First-principles data

## Ta2TiC3 [P-3m1], Ti_Ta^{0} (site 1 of 2), 48 atoms per supercell, pure elements as reference
GGA-PBEsol results
formation energy: -0.93 eV

## In4N2PAs [P3m1], v_In^{0} (next to 3 N), 32 atoms per supercell, pure elements as reference
r²SCAN results
formation energy: 4.45 eV

## Cu6ZnGa [P-6m2], v_Cu^{0} (site 2 of 2), 24 atoms per supercell, pure elements as reference
HSE results
remark: doubtful: it includes the strain energy of another functional's geometry
formation energy: 0.74 eV

## CrIn2Se4 [Imma], neutral In-on-Cr antisite, 28-atom cell, from the pure elements
r2SCAN+rVV10 results
remark: doubtful: it includes the strain energy of another functional's geometry
formation energy: 0.58 eV

## Ca2Cu4ZnSi3 [P-4m2], Zn_Cu^{0} (site 2 of 3), 30 atoms per supercell, pure elements as reference
PET-OMAD-S (machine-learned potential) results
formation energy: 0.06 eV

## Ru6Al5P [Immm], v_Ru^{0} (next to 7 Al, 1 P and 6 Ru), 24 atoms per supercell, pure elements as reference
r2SCAN+D3(BJ)-ATM results
formation energy: 1.91 eV

## CsKSb3 [Fmmm], Sb_i^{0}, 30 atoms per supercell, pure elements as reference
GAM results
formation energy: 0.78 eV

## Ru2PtGa3 [P4/mmm], neutral Ga vacancy (next to 6 Ga, 4 Pt and 4 Ru), 24-atom cell, from the pure elements
GGA-PBEsol results
formation energy: 2.35 eV

## Ti4VAl2C3 [R3m], neutral Ti vacancy (site 3 of 4), 40-atom cell, from the pure elements
GGA-PBEsol results
formation energy: 4.92 eV

## YAu2Ga2 [I4/mmm], Au_i^{0}, 25 atoms per supercell, pure elements as reference
GGA-PBEsol results
formation energy: 0.93 eV

## Mo3SnS6Se2 [P3m1], Se_Mo^{0} (site 1 of 3), 36 atoms per supercell, pure elements as reference
r2SCAN+rVV10 results
formation energy: 5.31 eV

## MnCr2Se4 [Fd-3m], Cr_Mn^{0}, 28 atoms per supercell, pure elements as reference
r²SCAN results
formation energy: 0.83 eV